| Crystal | Symmetry | System | Theory | Lowest optical phonon at the zone centre (negative if imaginary) [cm⁻¹] |
|---|---|---|---|---|
| Mo$_2$W | Fmmm | +1.5% (001) biaxial strain | GGA-PBE | 128.8 |
| Ge5Si3 | P3m1 | +1.2% uniaxial strain along [1-100] | GGA-PBEsol | 50.30 |